Computed values

According to PET-OMat-S+D3(BJ) (machine-learned potential), Ba2ZrTiO6 (Fm-3m) (+1% uniaxial strain along [110]) has an energy relative to the unstrained structure of 1.065 meV per atom and a longitudinal stress in uniaxial tension (+) or compression (−) of 2.449 GPa.
At the SevenNet-0 (machine-learned potential) level, cubic calcium metavanadate (CaV2O6) (Fm-3m) (keeping the CaTa2O6 lattice) shows a v_L (polycrystal) of 7.446 km s⁻¹, a S-wave velocity of the polycrystalline material of 4.338 km s⁻¹ and a Debye temperature from elastic constants of 596.1 K.
At the GGA-PBEsol level, hcp metallic silver shows a density of states N(E) averaged over approximately E_F ± 0.2 eV of 0.279 states/eV per atom and a Fermi velocity averaged over the Fermi surface of 13.37 10⁵ m/s.
At the GGA-PBEsol level, tetragonal AgBiBr5Cs2I (I4mm) shows an a-axis lattice constant of 7.937 Å, a cell parameter along the c axis of 11.51 Å, a calculated density of 5.079 g/cm³, a mean nearest-neighbour distance of 3.021 Å, a distance from bromine to the closest atom in its first coordination shell of 2.726 Å and a distance from Br to its farthest first-shell neighbor of 2.872 Å.
At the GGA-PBEsol level, cochromite (cobalt(II) chromite) shows an a-axis lattice constant of 8.287 Å, a calculated density of 5.297 g/cm³ and a mean nearest-neighbour distance of 1.961 Å. When it is measured, a = 8.34 Å (H1_1 (spinel type), diffraction) and the density is 5.14 g/cm³ (298 K).
According to MACE-MPA-0 (machine-learned potential), LuTiAl2O6 (P4/mmm) (remark: without LO-TO splitting) has a top zone-centre optical mode of 842 1/cm.
At the r2SCAN+SOC level, trigonal Ge7KNa (P3m1) (remark: doubtful) shows a density of states N(E) averaged over approximately E_F ± 0.2 eV of 0.228 states/eV per atom.
At the PET-MAD-S 1.6+D3(BJ) (machine-learned potential) level, tetragonal HgMgS2 (P-4m2) shows a lowest q = 0 optical phonon frequency ν_opt (minus sign if imaginary) of 52.12 1/cm.
According to DFT-LDA, trigonal Al2NP (P3m1) has a lowest q = 0 optical phonon frequency ν_opt (minus sign if imaginary) of 147.4 1/cm.
According to DFT-LDA, hexagonal magnesium silicon nitride (MgSiN2) (P-6m2) has a density of states N(E) averaged over approximately E_F ± 0.2 eV of 0.588 states/eV per atom and a Fermi velocity averaged over the Fermi surface of 2.111 10⁵ m/s.
At the r²SCAN level, monoclinic O3Sn2Zn (C2/m) (biaxially strained by +3% in the (001) plane, cell otherwise fixed) (remark: doubtful) shows an energy relative to the unstrained structure of 12.78 meV per atom.
At the PET-OMat-S (machine-learned potential) level, orthorhombic CoFe2Mn (Pmmm) (remark: without LO-TO splitting) shows a top zone-centre optical mode of 244 1/cm.
According to GGA-PBE, orthorhombic C5HfTa2V2 (Immm) (biaxially strained by +1.6% in the (010) plane, cell otherwise fixed) (remark: doubtful: the k-mesh, or the interpolation on it, may be too coarse) has a density of states N(E) averaged over approximately E_F ± 0.2 eV of 0.390 states/eV per atom.
According to GGA-PBEsol, monoclinic zinc tin trioxide (ZnSnO3) (C2/m) has an electron band mass of 0.17 m₀.
According to DFT-LDA, orthorhombic GeS3Sc2Te (Imm2) ((001) in-plane biaxial strain of +1.2%) has a mean atomic volume of 21.6 Å³ per atom.
At the GGA-PBEsol level, AgNi4In (P-6m2) (on the lattice of AgCu4In) shows a mean nearest-neighbour distance of 2.509 Å and an average first-shell bond length around the Ni site of 2.744 Å.